Calculated properties

| Formula | Space group | Theory | Result |
|---|---|---|---|
| K5HF4 | C2/m | r²SCAN | cell volume per atom 19 Å3/atom |
| magnesium neptunium oxide (Mg3NpO6) | R-3 | r²SCAN | magnetic moment 0.0 μB/atom |
| V3NiGa4 intermetallic | Pmn2_1 | r²SCAN | formation energy -0.2 eV/atom |
| C11H17N3O4S | P-1 | r²SCAN+rVV10 | principal EFG component Vzz at the S site 21.5 ×10²¹ V/m²; EFG asymmetry parameter η at the S site 0.47; S NQCC (absolute value) 36.1 MHz; maximum sulfur nuclear quadrupole resonance (NQR) frequency 18.7 MHz |
| Rb3Ba2NpS6 | C2/m | HSE | calculated smallest direct band-gap energy Eg,dir 1.88 eV |
| magnesium vanadium oxide (MgV2O4) | P1 | r²SCAN+U shifted to the HSE06 gap | calculated optical absorption onset relative to Eg 0.18 eV; direct-transition absorption onset at α = 10 × 10⁴ cm⁻¹ 3.13 eV; direct-transition absorption coefficient α(589 nm) 0.00 per μm; ideal PCE at 0.5 μm absorber thickness (direct transitions only) 6.7 % |
| lanthanum gallium germanide (La4GaGe3) | Pmm2 | r²SCAN | N(EF) 0.46 per eV per atom |
| Y8GeSe3S4 | R-3m | r²SCAN | ε1 at 633 nm -1.4; optical dielectric constant (imaginary part, 633 nm) 3.7 |